## first transition state in the aqueous cleavage of the Si-Si bond of SiF3-SiH3 (a cluster model of silicon) by HF with H3O⁺, 3 further explicit waters, etchant at 1 mol/L, its parts already together, associative path; at this point: Si-F forms and H transfer
B3LYP-D4/C-PCM results
Si-Si distance (bond to the leaving group): 2.331 Å
magnitude of the imaginary frequency: 129 cm-1
Si-F distance (forming bond): 2.264 Å
angle between the forming bond and the bond to the leaving group: 78 degrees

## In-Ga-O in the amorphous phase (In:Ga at. ratio 1:2), Ga atom (neighbours O at 1.84, 1.94, 1.95 and 2.01 Å; H at 1.64 Å; nearest metal Ga at 3.06 Å; 1.64 Å from the defect) at an O vacancy holding one H (charge +1; as H on metal; the missing O was bonded to 1 In and 2 Ga; nearest metals Ga at 1.9 Å, In at 2.2 Å, Ga at 2.3 Å, Ga at 3.1 Å and Ga at 3.7 Å)
HSE06 on r²SCAN geometries results
remark: such values missed their lab check; a learned potential made the glass; the sign means little, as η is near 1
quadrupole coupling C_Q of ⁷¹Ga: 6.0 MHz
field-gradient asymmetry η: 0.95

## step MoI4* + H* → MoI3* + HI* on Mo(110) with a preadsorbed H coverage of 10.7 nm⁻², A = 1.12 nm²
harmonic transition-state theory on optB88-vdW//rev-vdW-DF2 results
remark: the same calculation in rev-vdW-DF2 missed its lab check on clean surfaces' barriers; it may split as it lands; the barrier may be too high, as the path starts above the reactants' lowest state; close to its periodic image, so may depend on the cell's size; only an estimate, as no saddle converged; may be too fast, as any rise to the separated fragments isn't counted
log10 of the forward rate constant in s⁻¹ (200 °C, per site at unit coverages): -11.9
log10 of the forward rate constant in s⁻¹ (300 °C, per site at unit coverages): -7.5
log10 of the forward rate constant in s⁻¹ (400 °C, per site at unit coverages): -4.4

## reaction Ni(EtCp)* → Ni* + (EtCp)* on Al-terminated Ni2Al3(10-11)
harmonic transition-state theory on r²SCAN+rVV10//rev-vdW-DF2 results
remark: the same calculation in rev-vdW-DF2 missed its lab check on barriers; the surface itself rearranges; DFT didn't follow the whole path
log10 of the forward rate constant in s⁻¹ (200 °C): -10.1
log10 of the forward rate constant in s⁻¹ (300 °C): -6.2
log10 of the forward rate constant in s⁻¹ (400 °C): -3.4

## amorphous oxide with a metal composition of In:Ga:Zn = 1:3:6, O atom (bonded to 1 In, 1 Ga and 2 Zn; 2.70 Å from the defect) at an O vacancy with one H 2.4 Å away (charge -1; as H on metal; the missing O was bonded to 2 In, 1 Ga and 1 Zn; the metals nearest to the vacant site are In at 1.7 Å, Ga at 1.9 Å, Zn at 2.3 Å, In at 2.6 Å and Zn at 3.4 Å)
DFT (r2SCAN) results
remark: such values missed their lab check; a learned potential made the glass; it may ionize in a larger cell; metals trap two of the electrons, and in HSE06 such forms are almost never as stable as charge +1
quadrupole coupling C_Q of ¹⁷O: -2.99 MHz
field-gradient asymmetry η: 0.53

## the reaction Co(CH2CHCH2)(CO)3* → Co(CH2CHCH2)(CO)2* + CO* on Co/Si-terminated CoSi(100) precovered with 5.1 CH3 per nm², 1.56 nm² cell
rev-vdW-DF2 results
remark: this method missed its lab check on clean surfaces' barriers
activation barrier from the adsorbed reactant: 0.48 eV
energy of the transition state relative to the gas-phase reactant: -0.74 eV

## Sb2Te3, Te recoil, tetradymite structure, PKA bonded to 3 Sb, 140-atom supercell at 0 K, r2SCAN+rVV10 lattice, recoil along [0.93 -1 0.07 -0.01], 36° from the nearest bond direction, impact parameter 1.8 Å with the Sb atom 2.4 Å ahead, single trajectory at 8.29 eV recoil energy
r²SCAN molecular dynamics results
number of vacant Sb sites left: 0.00
number of vacant Te sites left: 1
number of atoms left out of place (interstitial, shifted or on another element's site): 2
number of atoms that took a like atom's site: 0.00
final distance of the struck atom from its site: 4.4 Å

## transition state for diffusion of P into the Si-terminated C54-TiSi2(111) surface, axes a < b < c, 1.5 P atoms/nm², between its most stable site on the surface and that up to 2.15 Å deep
rev-vdW-DF2 results
remark: the clean surface is partly reconstructed; the saddle leads to a state with a displaced host atom
largest displacement of a host atom: 1.91 Å
strain energy of the host lattice: 3.86 eV